First-principles data

Q: What does r2SCAN give for an O atom (bonded to 2 Ga and 1 Zn; 2.44 Å from the defect) at interstitial H (charge +1; as a hydroxyl; nearest metals In at 2.6 Å, Ga at 2.6 Å, In at 3.0 Å, Ga at 3.0 Å and Zn at 3.5 Å) in low-density a-InGaZnO4 model with ρ = 5.53 g·cm⁻³ (remark: such values missed their lab check; a learned potential made the glass; includes a lasting rearrangement of the glass)?
A: The ¹⁷O quadrupolar coupling constant C_Q is 4.91 MHz and the EFG asymmetry parameter η is 0.44.

Task: estimate the optB88-vdW//rev-vdW-DF2 result for SiClCH3 adsorbed on Co/Si-terminated CoSi(100) (remark: the same calculation in rev-vdW-DF2 missed its lab check).
Answer: reaction energy of formation from gaseous CH4, SiH4, HCl and H2 -1.54 eV

Task: estimate the r2SCAN result for a free-standing 0.81 nm diameter [111] nanowire of Ir (space group Fm-3m) (24 atoms per repeat) (remark: magnetic here, unlike the bulk, perhaps spuriously; functionals differ widely on its moments; another spin state competes).
Answer: maximum magnetic moment per atomic site 0.60 Bohr magnetons, lowest site magnetic moment (largest moment taken as positive) -0.60 Bohr magnetons and sum of local magnetic moments per 24-atom cell 0.00 Bohr magnetons

Q: What does ωB97M-V//r²SCAN+rVV10 give for the reaction O-H* + GaMe3 → O-GaMe2* + CH4 (first ligand exchange) on wurtzite ZnO(0001) with a bridging hydroxyl coverage of 5.6 OH/nm² (A = 1.08 nm² per surface cell) (remark: r2SCAN+rVV10 missed its lab check on barriers; the polar slab has an unscreened field)?
A: The saddle-point energy relative to the separated reactants is -0.03 eV and the E_a,rev (from adsorbed products) is 2.14 eV.